First-principles data

Within HSE06+D3(BJ), a Se vacancy with added H near the interface of amorphous HfO2 on monolayer WSe2 (1.6 Å from interface 1 in monolayer WSe₂) (remark: one site in one model; one charge is only metastable; this method missed its lab check) is found to have an E_t − E_V (-2/-3, ML WSe₂) of 2.29 eV.